Simulation summary

* (0 1 0)-oriented Si surface (P2₁/m, #11), d_slab = 11.5 Å, hydrogen termination: TASK EA 2.96 eV
* anti-bixbyite Mg₃N₂, Co replacing Mg (Co(Mg)), substitution level 1/24: HSE06 hybrid DFT lattice constant a 9.904 Å, mean distance between the dopant and its 4 nearest neighbours 2.121 Å, per-atom volume change ΔV/V0 -0.452 %
* ZrAg5 (P4/mmm): r2SCAN meta-GGA lattice constant a 2.985 Å, lattice parameter c 12.19 Å
* Pb₂CdSeTe₂ (C2/m, #12), neutral Cd vacancy (V(Cd)) (next to 6 Te), 36-atom host supercell, chemical potentials taken from the elemental phases: HSE06 hybrid DFT (remark: doubtful: it includes the strain energy of another functional's geometry) E_form 1.96 eV
* (1 1 0)-oriented Ta₂Nb₂Ru surface (I4/mmm, #139), t_film = 4.5 Å: DFT (PBEsol) work function Φ 4.51 eV
* Fe₂Co₂Ge (R3̄m, #166): PBEsol+DMFT largest persistent d-electron local moment in the paramagnet 2.255 μB, largest equal-time local magnetic moment of any d shell 2.562 μB
* (0 0 1)-oriented VB₃ surface (C2/m, #12), t_film = 5.5 Å: HSE06 hybrid DFT calculated energy band gap 0.00 eV
* (1 0 0)-oriented Pd₅Sn surface (C2/m, #12), t_film = 8.3 Å: r²SCAN+SOC DOS within ~0.2 eV of EF 0.899 states/eV per atom
* Sc₆Ru₅Sn (C2/m, #12): r²SCAN+SOC DOS within ~0.4 eV of EF 0.405 states/eV per atom
* Li2O (P42/mnm), (101) surface, 12.4 Å film: HISS E_vac − E_VBM 5.45 eV
* PtGaGe (F4̄3m, #216): WC DOS within ~0.2 eV of EF 0.332 states/eV per atom, mean magnitude of the group velocity on the Fermi surface 9.127 10⁵ m/s
* (1 1 0)-oriented Li₂CdGe surface (Fm3̄m, #225), t_film = 9.0 Å: PET-MAD-S 1.6 (machine-learned potential) γ_surf 0.52 J/m^2
* Cd₂HgSe₃ (Imm2, #44), As replacing Hg (As(Hg)), substitution level 1/5: r2SCAN meta-GGA (remark: doubtful) energy of substitution 1.99 eV
* VNb₄O₁₂ (P1, #1), Mo replacing Nb (Mo(Nb)) (site 2 of 4), substitution level 1/8: PBE0-1/3 calculated maximum gap around the Fermi energy 4.009 eV, calculated HOMO-LUMO energy gap ΔEHL 4.009 eV, total magnetic moment per cell 3 μB, highest spin magnetic moment among all atomic sites 1.610 μB
* IrCo, (010) slab, t_film ≈ 8 Å, surface ∥ parent {0001}_hex, Ru replacing the outermost Co: HSE06 hybrid DFT calculated energy band gap 0.00 eV
* LaRu₂GeP (I4mm, #107): SG4 DOS within ~0.2 eV of EF 0.450 states/eV per atom